Formula & Theory & Remark & Result \\
\hline
a single Co adatom on Ta(110) under 3% of biaxial tension & transition-state theory on PBEsol with r2SCAN+rVV10's prefactor & not checked against measurements; functionals disagree on its spin & single-path hopping rate in the most favorable direction at 25 °C 54 s⁻¹; single-path hopping rate in the most favorable direction at 100 °C 7800 s⁻¹; single-path hopping rate in the most favorable direction at 250 °C 2.3e+06 s⁻¹; single-path hopping rate in the most favorable direction at 400 °C 5.2e+07 s⁻¹ \\
isolated Cu atom adsorbed on Ru(0001) covered by two pseudomorphic Rh overlayers & transition-state theory on RPBE with PBEsol's prefactor & not checked against measurements; the program warned about an electronic state; the added element's arrangement is assumed; only a scale, as the barrier is under 3 kT & single-path hopping rate in the most favorable direction at 250 °C 2.3e+11 s⁻¹; single-path hopping rate in the most favorable direction at 400 °C 3.7e+11 s⁻¹ \\
isolated Cu atom adsorbed on Ir(111) covered by two pseudomorphic Pt overlayers & transition-state theory on r2SCAN+rVV10 & not checked against measurements; the added element's arrangement is assumed; only a scale, as the barrier is under 3 kT & single-path hopping rate in the most favorable direction at 400 °C 1.4e+11 s⁻¹ \\
isolated Pt adatom on single-layer WSe$_{2}$ & transition-state theory on rev-vdW-DF2 with r2SCAN+rVV10's prefactor & the same calculation in r2SCAN+rVV10 missed its lab check on barriers & single-path hopping rate in the most favorable direction at 25 °C 23000 s⁻¹; single-path hopping rate in the most favorable direction at 100 °C 1.1e+06 s⁻¹; single-path hopping rate in the most favorable direction at 250 °C 9.7e+07 s⁻¹; single-path hopping rate in the most favorable direction at 400 °C 1.1e+09 s⁻¹ \\
a single Mo adatom on monolayer MoS2 & transition-state theory on PBEsol with r2SCAN+rVV10's prefactor & the same calculation in r2SCAN+rVV10 missed its lab check on barriers; assumes that the spin changes freely along the path; functionals disagree on its spin & single-path hopping rate in the most favorable direction at 25 °C 0.036 s⁻¹; single-path hopping rate in the most favorable direction at 100 °C 23 s⁻¹; single-path hopping rate in the most favorable direction at 250 °C 36000 s⁻¹; single-path hopping rate in the most favorable direction at 400 °C 2.1e+06 s⁻¹ \\
Rh/W(110) (single adatom) & transition-state theory on r2SCAN+rVV10 & this method missed its lab check on barriers & single-path hopping rate in the most favorable direction at 25 °C 0.17 s⁻¹; single-path hopping rate in the most favorable direction at 100 °C 68 s⁻¹; single-path hopping rate in the most favorable direction at 250 °C 63000 s⁻¹; single-path hopping rate in the most favorable direction at 400 °C 2.8e+06 s⁻¹ \\
a single Rh adatom on Si(111), with one F on each top Si atom & transition-state theory on HSE06//r2SCAN+rVV10 with r2SCAN+rVV10's prefactor & the same calculation in r2SCAN+rVV10 missed its lab check on barriers; it lies within the top layers, so is no ordinary adatom; may depend on the cell and k-mesh; an idealized termination & single-path hopping rate in the most favorable direction at 25 °C 1.2e-16 s⁻¹; single-path hopping rate in the most favorable direction at 100 °C 4.7e-11 s⁻¹; single-path hopping rate in the most favorable direction at 250 °C 0.00011 s⁻¹; single-path hopping rate in the most favorable direction at 400 °C 0.39 s⁻¹ \\
single W adatom on Cu(100) with 0.25 ML Si substituted into the top layer & transition-state theory on r2SCAN+rVV10 & not checked against measurements; the adatom is metastable, as it's lower once it enters or rearranges the surface; functionals disagree on its spin; the added element's arrangement is assumed & single-path hopping rate in the most favorable direction at 25 °C 5.3e-08 s⁻¹; single-path hopping rate in the most favorable direction at 100 °C 0.00053 s⁻¹; single-path hopping rate in the most favorable direction at 250 °C 19 s⁻¹; single-path hopping rate in the most favorable direction at 400 °C 6400 s⁻¹ \\
single Cu adatom on Mo(110) with 0.25 ML Bi substituted into the top layer & transition-state theory on RPBE with r2SCAN+rVV10's prefactor & not checked against measurements; the added element's arrangement is assumed & single-path hopping rate in the most favorable direction at 25 °C 410 s⁻¹; single-path hopping rate in the most favorable direction at 100 °C 49000 s⁻¹; single-path hopping rate in the most favorable direction at 250 °C 1.1e+07 s⁻¹; single-path hopping rate in the most favorable direction at 400 °C 2.3e+08 s⁻¹ \\
a single Al adatom on TiN(111), with a full layer of NH in the places of the next N & transition-state theory on r2SCAN+rVV10 & this method missed its lab check on barriers; an idealized termination & single-path hopping rate in the most favorable direction at 25 °C 3.1 s⁻¹; single-path hopping rate in the most favorable direction at 100 °C 930 s⁻¹; single-path hopping rate in the most favorable direction at 250 °C 620000 s⁻¹; single-path hopping rate in the most favorable direction at 400 °C 2.3e+07 s⁻¹ \\
Ru/Rh(100) (single adatom) & transition-state theory on r2SCAN+rVV10 & this method missed its lab check on barriers; the program warned about an electronic state; functionals disagree on its spin & single-path hopping rate in the most favorable direction at 25 °C 2.3e-05 s⁻¹; single-path hopping rate in the most favorable direction at 100 °C 0.062 s⁻¹; single-path hopping rate in the most favorable direction at 250 °C 500 s⁻¹; single-path hopping rate in the most favorable direction at 400 °C 74000 s⁻¹ \\
a single Rh adatom on graphene & transition-state theory on r2SCAN+rVV10 & this method missed its lab check on barriers & single-path hopping rate in the most favorable direction at 25 °C 1.2e+10 s⁻¹; single-path hopping rate in the most favorable direction at 100 °C 3.2e+10 s⁻¹ \\
a single Cu adatom on two layers of pseudomorphic Ni on Co(0001) & transition-state theory on r2SCAN+rVV10 with RPBE's prefactor & not checked against measurements; the added element's arrangement is assumed; only a scale, as the barrier is under 3 kT & single-path hopping rate in the most favorable direction at 100 °C 1.3e+11 s⁻¹; single-path hopping rate in the most favorable direction at 250 °C 2.7e+11 s⁻¹; single-path hopping rate in the most favorable direction at 400 °C 4.1e+11 s⁻¹ \\
single C_ad on clean Al$_{2}$O$_{3}$(0001) (α phase) & transition-state theory on rev-vdW-DF2 & the same calculation in r2SCAN+rVV10 missed its lab check on barriers; the prefactor is assumed, and may be tenfold off & single-path hopping rate in the most favorable direction at 25 °C 1.9e-07 s⁻¹; single-path hopping rate in the most favorable direction at 100 °C 0.0020 s⁻¹; single-path hopping rate in the most favorable direction at 250 °C 83 s⁻¹; single-path hopping rate in the most favorable direction at 400 °C 32000 s⁻¹ \\